First-principles data

When a Zn_Ga center in wurtzite GaP (in the growth that favours it most) is calculated with r²SCAN with HSE06 band edges, the formation energy with Fermi level at valence band top (charge 0) is 0.80 eV and the formation energy with Fermi level at valence band top (charge -1) is 0.86 eV.

We ran r²SCAN with HSE06 band edges on interstitial Sc in YScO3 [P63cm] (in the growth that favours it most) and found that its formation energy with Fermi level at valence band top (charge +3) is -8.52 eV.